{"compound": "Rh3Pt", "space_group": "#221", "method": "r2SCAN meta-GGA", "bulk modulus B_0 [GPa]": 281}
{"compound": "LaRh2Ga3", "space_group": "#191", "method": "r2SCAN meta-GGA", "bulk modulus B_0 [GPa]": 126}